Simulation summary

Within r2SCAN meta-GGA, a Zn atom (bonded to 5 O; 3.88 Å from the defect) at an O vacancy holding one H (charge -1; as H on metal; the missing O was bonded to 1 In, 1 Ga and 2 Zn; nearest metals Ga at 1.7 Å, Zn at 2.0 Å, Zn at 2.4 Å, In at 3.1 Å and Ga at 3.2 Å) in amorphous InGaZnO$_{4}$ (a-InGaZnO$_{4}$) (remark: not checked against measurements; a learned potential made the glass; it may ionize in a larger cell; metals trap two of the electrons, and in HSE06 such forms are almost never as stable as charge +1; without the cell's charged background, about 0.2 eV higher per unit of positive charge; with the core hole its sign may differ) is found to have an initial-state Zn 1s binding-energy shift (relative to its element's mean in the defect-free film) of 0.08 eV and an initial-state Zn 1s binding-energy shift (relative to the same atom without the defect) of -0.09 eV.